At the r²SCAN level, YScGe (I4/mmm) shows a calculated band gap E<sub>g</sub> of 0.0 eV.
At the HSE level, Rb2Ag2US4 (C2/m) shows a calculated band gap E<sub>g</sub> of 2.3 eV.
According to HSE, Na2LiHgF6 (P1) has a calculated band gap E<sub>g</sub> of 1.6 eV.
At the HSE level, Cs<sub>6</sub>Br<sub>2</sub>ClF<sub>3</sub> (C2/m) shows a calculated band gap E<sub>g</sub> of 5.7 eV.
According to HSE, Cs<sub>3</sub>Ce<sub>2</sub>ZrS<sub>6</sub> (C2/m) has a calculated band gap E<sub>g</sub> of 0.3 eV.
According to r²SCAN, Sc<sub>6</sub>SiBi<sub>2</sub> (P-62m) has a calculated band gap E<sub>g</sub> of 0.0 eV.
At the HSE level, Fr2UTe4 (I4/mmm) shows a calculated band gap E<sub>g</sub> of 0.0 eV.
At the HSE level, Ba<sub>2</sub>YCu<sub>2</sub>InO<sub>7</sub> (P4/mmm) shows a calculated band gap E<sub>g</sub> of 2.7 eV.
According to HSE, C30H16Cl2CuN4O4 (P-1) has a calculated band gap E<sub>g</sub> of 2.4 eV.
According to HSE, Sr2FeZrO6 (Fm-3m) has a calculated band gap E<sub>g</sub> of 0.0 eV.
At the GW (G₀W₀@r²SCAN) level, Ga8SbAs7 (F-43m) shows a calculated band gap E<sub>g</sub> of 1.0 eV.
According to HSE, KBPO<sub>4</sub>F (Cc) has a calculated band gap E<sub>g</sub> of 8.2 eV.
According to HSE, KTlMnF6 (P-31c) has a calculated band gap E<sub>g</sub> of 2.7 eV.
According to HSE, C<sub>24</sub>H<sub>16</sub>Br<sub>4</sub>Cu<sub>2</sub>FeN<sub>8</sub> (P-1) has a calculated band gap E<sub>g</sub> of 3.1 eV.
At the r²SCAN level, ZrCoZn<sub>5</sub> (P4/mmm) shows a calculated band gap E<sub>g</sub> of 0.0 eV.
According to HSE, K<sub>2</sub>PbMnCl<sub>6</sub> (C2/m) has a calculated band gap E<sub>g</sub> of 4.4 eV.
At the HSE level, TbDy(PO<sub>4</sub>)<sub>2</sub> (I-4m2) (remark: 4f levels left out) shows a calculated band gap E<sub>g</sub> of 7.9 eV.
At the HSE level, PbCo<sub>2</sub>(HPO<sub>4</sub>)(PO<sub>4</sub>)(OH)·H<sub>2</sub>O (P2<sub>1</sub>/m) shows a calculated band gap E<sub>g</sub> of 4.8 eV.
According to HSE, BaCaAu4Sn2 (R-3m) has a calculated band gap E<sub>g</sub> of 0.0 eV.
At the HSE level, LaCeN<sub>2</sub> (R-3m) shows a calculated band gap E<sub>g</sub> of 0.0 eV.
At the HSE level, K<sub>5</sub>IrO<sub>6</sub> (C2/m) shows a calculated band gap E<sub>g</sub> of 1.4 eV.
According to HSE, Ba<sub>5</sub>Y<sub>8</sub>Co<sub>4</sub>O<sub>21</sub> (I4/m) has a calculated band gap E<sub>g</sub> of 3.5 eV.
According to HSE, Ni<sub>2</sub>CoTe<sub>4</sub> (Imma) has a calculated band gap E<sub>g</sub> of 0.0 eV.
According to HSE, Cs<sub>2</sub>TlIrBr<sub>6</sub> (Fm-3m) has a calculated band gap E<sub>g</sub> of 2.7 eV.